Simulation summary

GeSbSe (#12)
functional: r2SCAN and r2SCAN+rVV10
static relative permittivity: 15